DFT results

CaFeCuAs2 (space group P3m1)
functional: DFT (r2SCAN)
magnetisation with spins free to turn: 0.00 T
lead of the lowest order, collinear or not, over parallel spins: 307 meV per magnetic atom

Fe3MoO6 (space group Ia-3)
functional: r²SCAN+U
magnetisation with spins free to turn: 0.00 T
lead of the lowest order, collinear or not, over parallel spins: 156 meV per magnetic atom

BaHg3Sc2Os2O12 (space group Pn-3)
functional: r²SCAN+rVV10
magnetisation with spins free to turn: 0.00 T
lead of the lowest order, collinear or not, over parallel spins: 129 meV per magnetic atom

RbFeO2 (space group P2_1)
functional: r²SCAN+U
magnetisation with spins free to turn: 0.00 T
net moment per magnetic atom with spins free to turn: 0.00 μB

Fe9(OH)27·5H2O (space group P1)
functional: r²SCAN+U+rVV10
magnetisation with spins free to turn: 0.02 T
lead of the lowest order, collinear or not, over parallel spins: 119 meV per magnetic atom

Fe4GeO8 (space group R3m)
functional: r²SCAN+U
magnetisation with spins free to turn: 0.00 T
net moment per magnetic atom with spins free to turn: 0.00 μB

Cu3MgGeTc3O12 (space group R3)
functional: r²SCAN+U
magnetisation with spins free to turn: 0.06 T
net moment per magnetic atom with spins free to turn: 0.19 μB

MnFe3Sc4O12 (space group P31m)
functional: r²SCAN+U
magnetisation with spins free to turn: 0.00 T
lead of the lowest order, collinear or not, over parallel spins: 158 meV per magnetic atom